DFT results

## gaseous Te(tBu)Cl, name: (tert-butyl)chlorotellurium
ωB97M-V//ωB97X-D3(BJ) results
cation relaxation energy (E_relaxed − E_neutral geometry): -0.08 eV
E(anion, optimized) − E(anion, neutral geometry): -1.15 eV

## gaseous Sc(tBu)Cl2, name: (tert-butyl)dichloroscandium
ωB97M-V//ωB97X-D3(BJ) results
E(cation, rearranged minimum) − E(cation, neutral geometry): -0.74 eV
E(anion, optimized) − E(anion, neutral geometry): -0.49 eV

## gaseous Co(NH2)(iPr-amd), name: amido(N,N'-diisopropylacetamidinato)cobalt
ωB97M-V//ωB97X-D3(BJ) results
remark: a ground state's spin is unsure; not a one-electron transition, so may not be a spectrum's first strong band
cation relaxation energy (E_relaxed − E_neutral geometry): -0.16 eV

## gaseous NbCl5(NMe3), name: pentachloro(trimethylamine)niobium
ωB97M-V//ωB97X-D3(BJ) results
change in cation energy upon optimization from the neutral structure to loosely bound fragments: -2.09 eV
E(anion, optimized) − E(anion, neutral geometry): -0.39 eV

## gaseous MgCp(CF3), name: (cyclopentadienyl)(trifluoromethyl)magnesium
ωB97M-V//ωB97X-D3(BJ) results
cation relaxation energy (E_relaxed − E_neutral geometry): -0.41 eV